Simulation summary

| Formula | Symmetry | Method | Remark | Result | lab value |
|---|---|---|---|---|---|
| NbCoB | Pnma | the RPA on formation and cohesion (on r2SCAN's orbitals) | from ferromagnetic hcp Co | RPA formation energy -0.56 eV per atom | - |
| Cu3RuS8 | R-3 | the RPA on formation and cohesion (on r2SCAN's orbitals) | - | RPA formation energy -0.30 eV per atom; RPA cohesive energy 3.49 eV per atom | - |
| Zr₂(CN₂)N₂ | P6₃/mmc | the RPA on formation and cohesion (on r2SCAN's orbitals) | from hcp Zr | RPA formation energy -1.10 eV per atom | - |
| LaY₂H₆ | P6̄2m | the RPA on formation and cohesion (on r2SCAN's orbitals) | - | RPA formation energy -0.47 eV per atom | - |
| Sc₄SnO | C2/c | the RPA on formation and cohesion (on r2SCAN's orbitals) | from white Sn | RPA formation energy -1.28 eV per atom | - |
| fluorite-type CoSi₂ | - | the RPA on formation and cohesion (on r2SCAN's orbitals) | from ferromagnetic hcp Co | RPA formation energy -0.32 eV per atom | formation enthalpy = -24.6 kcal/mol (298 K) |
| YB₄ | P4/mbm | the RPA on formation and cohesion (on r2SCAN's orbitals) | - | RPA formation energy -0.63 eV per atom; RPA cohesive energy 5.96 eV per atom | formation enthalpy = -261.7 kJ/mol (UB4 type, 298 K, reaction calorimetry with Pt) |
| Al₅B₃C₆ | Cm | the RPA on formation and cohesion (on r2SCAN's orbitals) | - | RPA formation energy -0.10 eV per atom; RPA cohesive energy 5.49 eV per atom | - |
| Sr2BeSi2O7 | P-421m | the RPA on formation and cohesion (on r2SCAN's orbitals) | - | RPA formation energy -3.27 eV per atom; RPA cohesive energy 5.97 eV per atom | - |
| arsenopyrite-type FeAsTe | - | the RPA on formation and cohesion (on r2SCAN's orbitals) | from grey As | RPA formation energy -0.29 eV per atom | - |
| CaCl₂F₈ | P4/mcc | the RPA on formation and cohesion (on r2SCAN's orbitals) | - | RPA formation energy -1.42 eV per atom; RPA cohesive energy 2.30 eV per atom | - |
| BaSO4 | P4/nmm | the RPA on formation and cohesion (on r2SCAN's orbitals) | - | RPA formation energy -2.31 eV per atom; RPA cohesive energy 4.70 eV per atom | BaSO4 (Pnma): cohesive energy = 2929 kJ/mol (298 K, standard enthalpy of atomisation); BaSO4 (barite, Pnma): formation enthalpy = -1465 kJ/mol (298 K) |
| SrCuF₆ | P1̄ | the RPA on formation and cohesion (on r2SCAN's orbitals) | - | RPA formation energy -2.21 eV per atom; RPA cohesive energy 3.35 eV per atom | - |
| Zn₄Te₃Se | I4̄2m | the RPA on formation and cohesion (on r2SCAN's orbitals) | - | RPA formation energy -0.68 eV per atom; RPA cohesive energy 2.36 eV per atom | - |
| IrIn₂ | Fm3̄m | the RPA on formation and cohesion (on r2SCAN's orbitals) | from fcc In | RPA formation energy -0.22 eV per atom | - |
| Ni₆AlSi | P6̄m2 | the RPA on formation and cohesion (on r2SCAN's orbitals) | - | RPA formation energy -0.35 eV per atom; RPA cohesive energy 4.50 eV per atom | - |
| NaCl-type BaO | - | the RPA on formation and cohesion (on r2SCAN's orbitals) | - | RPA formation energy -2.81 eV per atom; RPA cohesive energy 4.93 eV per atom | formation enthalpy = -553.5 kJ/mol, cohesive energy = 984 kJ/mol (heats of formation) |
| Y4Sc5Zr2Rh9B16 | P6/mmm | the RPA on formation and cohesion (on r2SCAN's orbitals) | from hcp Zr | RPA formation energy -0.84 eV per atom | - |
| NaTlIn₄ | Immm | the RPA on formation and cohesion (on r2SCAN's orbitals) | from fcc In | RPA formation energy -0.07 eV per atom | - |
| cristobalite-type BPO₄ | I4̄ | the RPA on formation and cohesion (on r2SCAN's orbitals) | - | RPA formation energy -2.47 eV per atom; RPA cohesive energy 5.60 eV per atom | - |
| B19 WIr | Pmma | the RPA on formation and cohesion (on r2SCAN's orbitals) | - | RPA formation energy -0.31 eV per atom; RPA cohesive energy 8.15 eV per atom | - |
| RhTaO₄ | I4₁md | the RPA on formation and cohesion (on r2SCAN's orbitals) | - | RPA formation energy -2.10 eV per atom; RPA cohesive energy 6.03 eV per atom | - |
| MgCN₂ | R3̄m | the RPA on formation and cohesion (on r2SCAN's orbitals) | - | RPA formation energy -0.67 eV per atom; RPA cohesive energy 5.17 eV per atom | formation enthalpy = -60.3 kcal/mol (298 K) |
| BaCaB4C4 | P4/nbm | the RPA on formation and cohesion (on r2SCAN's orbitals) | - | RPA formation energy -0.37 eV per atom; RPA cohesive energy 5.79 eV per atom | - |